Simulation summary

Within ωB97M-V//r²SCAN+rVV10, the reaction [C6H4N3]* + HfCp(NMe2)3 → NMe2* + [C6H4N3]Hf(C5H5)(NMe2)2 (HfCp(NMe2)3 = (cyclopentadienyl)tris(dimethylamido)hafnium) at a full inhibitor layer of benzotriazole (bound by benzotriazole + OH* → C6H4N3* + H2O; 2.1 per nm²), less one molecule per cell, on amorphous SiO2 with 4.1 OH per 100 Å² of surface (1.45 nm² of surface per supercell) (remark: not checked against measurements; an unconfirmed saddle; one patch of a glass that a learned potential made; the reference layer relaxed to a lower form; the slab has a lower form) is found to have a TS energy relative to separated reactants of -0.62 eV and an activation energy from the adsorbed state of 0.48 eV. Within non-spin-polarized r²SCAN+rVV10//rev-vdW-DF2 in VASP, CNH(ads) → CN(ads) + H(ads) on TiN(100) (remark: the same calculation in rev-vdW-DF2 missed its lab check; these minima needn't be the lowest) is found to have an Ea (forward, from the last local minimum before the TS) of -0.007 eV and a reverse barrier from the local minimum just after the transition state of 0.678 eV. an isolated pair of neutral Ga and Sr atoms (lowest electronic state found, head-on collision, by centre-of-mass energy) was studied in scalar-relativistic CCSD(T) (remark: not checked against measurements), where its turning-point distance for a collision energy of 1000 eV equals 0.610 Å and its turning-point distance for a collision energy of 3000 eV equals 0.4259 Å. Within HSE06 hybrid DFT, Fe on Al's site in alpha-Al2O3 (R-3c) (charge 0, spin 5/2, about C3 symmetry, nucleus: Al with 6 O at 1.85 to 1.98 Å, 3.47 Å from the atom with the most spin, mean of 3 alike) (remark: the sign means little, as η is near 1) is found to have a ²⁷Al quadrupolar coupling constant of 2.27 MHz and a η of 0.96. Within HSE06 on r²SCAN+rVV10 geometries, antipolar orthorhombic (Pbca) HfO2 doped with 6.25 cat.% Ti (Hf30Ti2O64 SQS supercell, one configuration, matched to the polar phase's (001) plane at -1% biaxial strain, own lowest-energy orientation) (remark: not checked against measurements) is found to have an energy referenced to the polar Pca21 film of -19.4 meV per formula unit. Within rev-vdW-DF2 on r²SCAN+rVV10 geometries, one Hf atom on freestanding single-layer h-BN with an isolated N monovacancy (remark: not checked against measurements; a trap on the path costs more to leave; from below, a trap on the path costs more to leave; the highest hop lies on one face, not in the crossing; leaving the opening costs more) is found to have an Ea for penetration of the sheet from above, from the landing site of 1.94 eV and a penetration barrier from below, relative to the landing site of 1.95 eV. polar orthorhombic (Pca21) Hf0.5Zr0.5O2 with La on 6.25% of the cation sites and F on 3.12% of the anion sites (stress-free, one quasi-random Hf15Zr15La2O62F2 cell, uniform polarization reversal with oxygen crossing the cation planes, through Pbcm) was studied in r²SCAN+rVV10, where its saddle-point volume per cation site equals 33.67 Å3 and its calculated band gap Eg (at the transition state) equals 4.50 eV. Within r²SCAN-D4//ωB97X-D3(BJ), cleavage of the BiF–F bond in gas-phase BiF2 (remark: not checked against measurements) is found to have a 0 K bond dissociation energy of 3.85 eV. Within r²SCAN-D4//ωB97X-D3(BJ), the product complex (PC) of SiCl3(CH2CH2CH3)(g) + Si(NH2)4(g) → SiCl2(NH2)(CH2CH2CH3)(g) + SiCl(NH2)3(g) (singlet; second reactant: a molecular model of an amino group; surface modeled: silicon nitride) (remark: not checked against measurements) is found to have a ΔH(298 K) relative to separated reactants of -43.5 kJ mol⁻¹. An Al dopant on a Ga site complexed with a vacancy on the Ga sublattice in wurtzite gallium(III) nitride (P63mc) (charge -1, spin 1, about C1 symmetry, nucleus: Ga with 4 N at 1.93 to 1.98 Å, 1.93 Å from the atom with the most spin) was studied in HSE06 hybrid DFT (remark: the isotropic part lacks core polarization), where its principal value of A(⁶⁹Ga) closest to zero equals -47.0 MHz, its ⁶⁹Ga principal hyperfine coupling constant (second largest in magnitude) equals -48.0 MHz and its gallium-69 hyperfine parameter along the principal axis of strongest coupling equals -48.3 MHz. The reaction O-H* + Hf(NEtMe)4 → O-Hf(NEtMe)3* + HNEtMe (Hf(NEtMe)4 = tetrakis(ethylmethylamido)hafnium) at a full inhibitor layer of (dimethylamino)trimethylsilane (bound by SiMe3(NMe2) + H* → SiC3H9* + C2H7N; 2.5 per nm²) on amorphous HfO2 with 6.7 OH per 100 Å² of surface (1.19 nm² of surface per supercell) was studied in optB88-vdW//r²SCAN+rVV10 (remark: not checked against measurements; a surface atom is drawn up, over an unknown barrier; one patch of a glass that a learned potential made; other bonds change too), where its reaction energy between isolated reactants and isolated products equals 0.31 eV. Within ωB97M-V//ωB97X-D3(BJ), gaseous CMe2 (name: dimethylcarbon) (remark: a ground state's spin is unsure) is found to have a C(2p) character of the hole left by vertical ionisation of 68 %, a C(2s) character of the hole left by vertical ionisation of 16 %, a H(1s) character of the hole left by vertical ionisation of 14 % and a root-mean-square orbital radius r_rms of the electron removed by vertical ionization of 1.4 Å. Within r2SCAN meta-GGA, an O atom (neighbours Zn at 1.95 Å (which has 4 O), Zn at 1.97 Å (4 O), In at 2.14 Å (6 O), In at 2.28 Å (6 O)) in InGaZnO4 in the amorphous phase (no defects, quench #2) (remark: not checked against measurements; a learned potential made the glass) is found to have an initial-state chemical shift of the O 1s binding energy from its mean in the defect-free film of -0.47 eV. An O atom (bonded to 4 Zn at 1.92 to 2.21 Å) in a-GaZnO (Ga:Zn = 1:1) (no defects, quench #2) was studied in r2SCAN meta-GGA (remark: such values missed their lab check; a learned potential made the glass), where its ¹⁷O quadrupole coupling C_Q (eQV_zz/h) equals 3.38 MHz and its quadrupole asymmetry parameter η equals 0.68. Within CCSD(T)//ωB97X-D3(BJ), the gas-phase ion-pair formation e⁻ + InH3(OH2) → InH2(OH2)⁺ + H⁻ + e⁻ (remark: not checked against measurements) is found to have an Eth (thermochemical, 0 K) of 8.18 eV. Within ωB97M-V//ωB97X-D3(BJ), the gas-phase dissociation GaMe2(NH2)⁺ → GaMe(NH2) + CH3⁺ (remark: not checked against measurements) is found to have a dissociation energy D_0 of 4.44 eV. Within harmonic transition-state theory on r²SCAN+rVV10//rev-vdW-DF2, the loss of one H atom from adsorbed CH2NC(CH3)NC to the Ru(0001) surface, leaving CHNC(CH3)NC* and H* (remark: the same calculation in rev-vdW-DF2 missed its lab check on barriers) is found to have a log10(kf/s⁻¹) at 200 °C of 11.5, a log10(kf/s⁻¹) at 300 °C of 11.8, a log10(kf/s⁻¹) at 400 °C of 12.0 and a lg(k_rev/s⁻¹) at 300 °C, site-normalised, unit coverages of 7.4. a Si dangling bond (backed by two O and one Si) near the interface of SiO2 on Si(001) (model 2) (0.9 Å into the amorphous SiO2 from interface 1, total charge +1, reaction: Si-H + H in a bond of the channel → bare Si + H2) was studied in r²SCAN + harmonic transition-state theory (remark: one path at one site in one model; the bonds that change differ from those named; only H's modes are counted; no tunnelling; the same calculation in HSE06 missed its lab check), where its deuterium kinetic isotope effect (kH/kD) on the forward rate constant at 125 °C equals 2.9 and its deuterium kinetic isotope effect (kH/kD) on the forward rate constant at 400 °C equals 2.0. Within scalar-relativistic r²SCAN, an isolated pair of neutral Si and Nb atoms (lowest electronic state found) is found to have an ε_HOMO(R = 0.5 Å) of -4.19 eV, an ε_HOMO(R = 0.6 Å) of -3.67 eV, an ε_HOMO(R = 0.7 Å) of -3.68 eV, an ε_HOMO(R = 0.8 Å) of -4.01 eV, an ε_HOMO(R = 0.9 Å) of -4.52 eV and an ε_HOMO(R = 1 Å) of -3.36 eV. Within r²SCAN+rVV10//rev-vdW-DF2, breakdown of Mo(PF2)2(PF3)2 already adsorbed on molybdenum (110) into Mo(PF2)(PF3)2* and PF2* (remark: this method puts whole depositions too far uphill) is found to have a reaction energy with each species adsorbed separately of 0.20 eV. Within HISS, non-defect Al-O bond near the interface of a-Al2O3 covered by a-ZrO2 (1.0 Å into the amorphous Al2O3 from interface 1, total charge 0, reaction: among the atoms of Al-O + HF, a step that breaks Zr-F, Zr-F, O-Al, O-H and Al-O and forms O-H, Al-F and Al-F) (remark: one path at one site in one model; a more direct path may be much lower; an end point may not be fully relaxed; not checked against measurements) is found to have an ETS − E(site⁰) − E(HF, gas) of 1.13 eV. Within RPBE//r²SCAN+rVV10, initially bare GaAs(110), after adsorbing 1.5 Cl per nm² (1.35 nm² cell) (remark: r2SCAN+rVV10 missed its lab check on level shifts) is found to have a ΔE_vac vs. the unmodified surface (referenced to the potential deep in the slab) of 0.43 eV. an isolated pair of neutral F and Cd atoms (lowest electronic state found, the interaction energy over the bare nuclei's repulsion) was studied in scalar-relativistic r²SCAN (remark: not checked against measurements), where its screening function φ(1.1 Å) equals 0.00727, its screening function φ(1.2 Å) equals 0.00467, its screening function φ(1.3 Å) equals 0.00279, its screening function φ(1.4 Å) equals 0.00147, its screening function φ(1.5 Å) equals 0.000560 and its screening function φ(1.6 Å) equals -4.88e-05. Within RPBE on rescaled r²SCAN geometries, a free-standing 0.66 nm thick (100) film of CoSi (cobalt monosilicide) (P213) (12 atomic planes, top and bottom Co/Si-terminated and truncated 0.87 Å above the next Co/Si plane, ordered N adatoms on the top face at a coverage of 5.2 nm⁻², 300 K, in-plane transport along the better-conducting <100> axis) (remark: not checked against measurements; functionals differ widely on its moments; very sensitive to the Fermi level) is found to have a G_ball/W (ΔEF = -0.2 eV) of 1.84 G₀/nm, a G_ball/W (ΔEF = -0.1 eV) of 1.74 G₀/nm, a G_ball/W (ΔEF = +0.1 eV) of 3.12 G₀/nm and a G_ball/W (ΔEF = +0.2 eV) of 2.87 G₀/nm. Within r²SCAN+rVV10, atomic F adsorbed on bare Si0.5Ge0.5(100), with buckled dimers (p(2×2)) (surface concentration 0.82E14 cm-2) (remark: this method missed its lab check; one random arrangement of the alloy) is found to have an Ead (negative values indicate attraction to the surface) of -5.49 eV and an adsorption energy referenced to half a gas-phase F2 molecule of -4.63 eV. perovskite SrTiO3 with 1 Zr for Ti in 4 formula units ((001) film at +3% biaxial strain, space group P1, pseudocubic axes a ≤ b) was studied in DFT (PBEsol) (remark: the same calculation in r2SCAN+rVV10 missed its lab check; for one orientation of the dopants; the cell is polar, so this may be a frozen ferroelectric's response; r2SCAN+rVV10 missed a lab check of how strain shifts anatase's soft mode; omits the quantum motion that keeps real SrTiO3 non-polar), where its soft-mode frequency ωs in the a direction equals 72 1/cm, its soft phonon frequency for polarization along b equals 62 1/cm, its soft TO mode frequency for E ∥ c equals 42 1/cm, its soft-mode dielectric strength normalised to the sum over all polar phonons (E ∥ a) equals 0.20, its relative weight of the soft mode in the phonon part of the permittivity (E ∥ b) equals 0.11 and its soft-mode fraction of the ionic dielectric tensor component ε_ion,cc equals 0.15. Within r2SCAN meta-GGA, an O atom (bonded to 1 In and 3 Zn; 2.65 Å from the defect) at an O vacancy holding two H (charge 0; as two H on metals; the missing O was bonded to 3 In and 1 Zn; nearest metals In at 2.1 Å, Zn at 2.1 Å, In at 2.2 Å, In at 2.6 Å and Zn at 2.9 Å) in a-InZnO (In:Zn = 1:3) (remark: such values missed their lab check; a learned potential made the glass) is found to have a ¹⁷O quadrupole coupling C_Q (eQV_zz/h) of 2.70 MHz and a quadrupole asymmetry parameter η of 0.64. The initial uptake of bis(ethylcyclopentadienyl)ruthenium after the inhibitor 2,2,6,6-tetramethyl-3,5-heptanedione (enol) (100 Pa; a full layer wherever it stays) on bare Ru(0001) versus amorphous Si3N4 with surface densities of 4.3 nm⁻² NH2 and 4.3 nm⁻² NH (at 10 Pa precursor) was studied in transition-state theory on optB88-vdW//r²SCAN+rVV10 (no better than guessing on published processes) (remark: r2SCAN+rVV10 missed its lab check on sticking probabilities; first steps on ideal surfaces, not a film's selectivity; one patch of a glass that a learned potential made; the slab has a lower form; this approach missed its lab check on selectivity; uptake on Ru(0001) is rough; uptake on Si3N4 is rough), where its log10(R_Ru(0001)/R_Si3N4) for uptake at 150 °C equals 76.6, its log10(R_Ru(0001)/R_Si3N4) for uptake at 250 °C equals 61.8 and its log10(R_Ru(0001)/R_Si3N4) for uptake at 350 °C equals 51.9. Within rev-vdW-DF2//r²SCAN+rVV10, the reaction O-H* + Ru(acac)2(CO)2 → O-Ru(acac)(CO)2* + Hacac (Ru(acac)2(CO)2 = bis(acetylacetonato)dicarbonylruthenium) on OH- and NH-terminated β-Si3N4(0001) (6.0 OH/nm², 6.0 NH/nm²) (1.50 nm² of surface per supercell) (remark: not checked against measurements; the slab has a lower form) is found to have a reaction energy from the separated reactants to the adsorbed products of 0.04 eV, a reaction energy between isolated reactants and isolated products of 0.86 eV, a ΔE, separated reactants → separated products, annealed surface of 0.56 eV and a gaseous product desorption energy of 0.81 eV. the Os–Au pair (neutral atoms, isolated) (lowest-energy state found, separate α and β spatial orbitals) was studied in scalar-relativistic Hartree-Fock (remark: unlike r2SCAN's), where its net unpaired electron count at an internuclear distance of 0.6 Å equals 3, its net unpaired electron count at an internuclear distance of 1.3 Å equals 3, its net unpaired electron count at an internuclear distance of 1.4 Å equals 3 and its net unpaired electron count at an internuclear distance of 1.8 Å equals 5. Within ωB97M-V/SMD//B3LYP-D4, Si(OSiH3)2(NH2)–OSiH3 in aqueous solution (initial state, bond at the dash not yet attacked) is found to have a WBI of the Si–O bond to the leaving group of 0.70, a charge of the central Si in Knizia's intrinsic atomic orbital scheme of 1.90 e, an IAO charge on the leaving O of -1.02 e, an ε_HOMO of -10.132 eV and an orbital energy of the possibly diffuse LUMO of 0.751 eV. the gas-phase protolysis Co(tmeda)Cl2 + HI → Co(tmeda)ClI + HCl (tmeda: tetramethylethylenediamine) was studied in ωB97X-D3(BJ), where its activation entropy at 298 K and 1 bar (from separated reactants, quartet path) equals -156.8 J/(mol K) and its zero-point contribution to the activation enthalpy (from separated reactants, quartet path) equals -1.3 kJ/mol.